Calculated properties

With HSE06 with spin-orbit coupling where it matters, averaged at 300 K, over all directions, we obtain for InSiSe3 (space group P-31m) a mean hole mass in HSE06 of 0.93 mₑ.

With r²SCAN, we obtain for the europium hydride Eu4H9 (space group I4/mmm) a largest atomic moment of 6.53 μB, a magnetisation of 1.84 T, a size of the spin polarisation at Fermi level of 98 % and a lead of parallel spins over the best other order of 19 meV per magnetic atom.